Computed values

Measurements on NbN (δ, cubic, Fm-3m) find a density of 8.3 g/cm³. PBE predicts that zinc-blende NbN (F-43m, #216) has a length of lattice vector a of 4.764 Å, a mass density of 6.568 g cm⁻³, a mean nearest-neighbour distance of 2.063 Å and a min. internuclear distance of 2.063 Å. PBE predicts that NaFeO<sub>2</sub> (C2/m, #12) has a length of lattice vector a of 5.374 Å, a unit-cell edge length b of 3.013 Å and a c of 5.664 Å. PBE predicts that ordered In<sub>0.75</sub>Ga<sub>0.25</sub>P<sub>0.75</sub>As<sub>0.25</sub> (Cm, #8) has a length of lattice vector a of 13.83 Å, a unit-cell edge length b of 4.170 Å, a c of 7.237 Å, a mass density of 4.702 g cm⁻³, a mean nearest-neighbour distance of 2.504 Å and a conventional unit-cell parameter β of 99.91 °. r2SCAN gives TaTi<sub>3</sub>Si<sub>4</sub> (Pmmm, #47) a length of lattice vector a of 3.589 Å, a unit-cell edge length b of 4.363 Å and a c of 7.549 Å. r2SCAN gives Mo<sub>3</sub>CrCN<sub>3</sub> (P3m1, #156) a length of lattice vector a of 2.852 Å and a c of 11.00 Å. PBE gives Cd<sub>2</sub>HgTe<sub>3</sub> (I-4m2, #119) a length of lattice vector a of 4.701 Å, a c of 19.81 Å, a mass density of 6.133 g cm⁻³, a mean nearest-neighbour distance of 2.869 Å and a min. internuclear distance of 2.867 Å. PBE gives an aluminum atom occupying a tin lattice site (Al<sub>Sn</sub>) in Cu<sub>3</sub>Sn (P6<sub>3</sub>/mmc, #194) (1/6 substitution) a length of lattice vector a of 5.540 Å, a c of 4.309 Å, a mean dopant–neighbour distance over the 12 closest atoms of 2.665 Å and a relative variation of the volume per atom of -2.192 %. PBE predicts that cubic Rb<sub>2</sub>GeF<sub>6</sub> (Fm-3m, #225) has a length of lattice vector a of 8.736 Å, a mass density of 3.562 g cm⁻³, a mean nearest-neighbour distance of 2.120 Å and an average distance between Rb and its 12 nearest neighbours of 3.108 Å.